Simulation summary

| compound | space group | system | functional | remark | Nb 3d binding energy minus that of niobium substituting for zirconium in charge state +1 [eV] |
|---|---|---|---|---|---|
| monoclinic ZrO2 | P21/c | Ca on Zr's site next to Nb on Zr's site, charge -1, atom: Nb with 7 O at 1.85 to 2.27 Å, part of the defect | PBEsol ΔSCF on r2SCAN geometries | such values missed their lab check, which had only other elements | -0.48 |